DFT results

1. Ta3W2C4 [P-3m1]: r2SCAN computed band gap 0.00 eV